Computed values

HSE06 with spin–orbit coupling gives In0.5625Ga0.4375P/Al0.5625Ga0.4375As on AlP0.625Sb0.375(001) an electron barrier from the first layer into the second of 0.267 eV, a hole barrier from the first layer into the second of -0.157 eV, a theoretical first layer's gap of 1.737 eV and a theoretical second layer's gap of 1.847 eV.

HSE06 with spin–orbit coupling gives InxAl1−xAs (x = 0.375)/GaAs1−xSbx (x = 0.5) on a (001) InP substrate an electron barrier from the first layer into the second of -0.186 eV, a hole barrier from the first layer into the second of -0.684 eV, a theoretical first layer's gap of 1.611 eV and a theoretical second layer's gap of 0.741 eV.

a dielectric-dependent hybrid with spin–orbit coupling gives β-Ga2O3/β-(AlxGa1−x)2O3 (x = 0.375) on a (−201) β-AlGaO3 substrate an electron barrier from the first layer into the second of 0.604 eV, a theoretical first layer's gap of 5.244 eV and a theoretical second layer's gap of 5.993 eV.

HSE06 with spin–orbit coupling predicts that In0.125Al0.0625Ga0.8125As0.75Sb0.25/InxGa1−xAs (x = 0.375) on a (001) In0.375Ga0.625As substrate has an electron barrier from the first layer into the second of -0.269 eV, a hole barrier from the first layer into the second of 0.229 eV, a theoretical first layer's gap of 0.782 eV and a theoretical second layer's gap of 0.743 eV.